monoclinic HfO2 [P21/c, No. 14], fluorine incorporated on the oxygen sublattice complexed with tin incorporated on the hafnium sublattice, charge 0, spin 1/2, on the O site with 3 Hf at a mean 2.08 Å, about C1 symmetry, nucleus: O with 3 Hf at 2.13 to 2.21 Å and 1 Sn at 2.21 Å, 2.21 Å from the atom with the most spin by PBEsol on HSE06 geometries (remark: this charge is never the stable one) → isotropic ¹⁷O hyperfine coupling a -80.7 MHz, axial ¹⁷O hyperfine coupling b (A∥ = a + 2b) -12.1 MHz, quadrupole coupling eQVzz/h of ¹⁷O -1.33 MHz, net spin on the atom (in its Voronoi cell) 0.090 electrons
amorphous indium gallium zinc oxide with an atomic ratio of In:Ga:Zn = 1:2:1, O atom (bonded to 3 Ga; 2.76 Å from the defect) at interstitial H (charge -1; as a hydroxyl; nearest metals Ga at 2.4 Å, Ga at 2.4 Å, In at 2.8 Å, Ga at 2.9 Å and Ga at 3.0 Å) by r²SCAN (remark: not checked against measurements; a learned potential made the glass; it may ionize in a larger cell; metals trap two of the electrons, and in HSE06 such forms are almost never as stable as charge +1; includes a lasting rearrangement of the glass; without the cell's charged background, about 0.2 eV higher per unit of positive charge; with the core hole its sign may differ) → initial-state O 1s binding-energy shift (relative to its element's mean in the defect-free film) 0.09 eV, initial-state O 1s binding-energy shift (relative to the same atom without the defect) 0.14 eV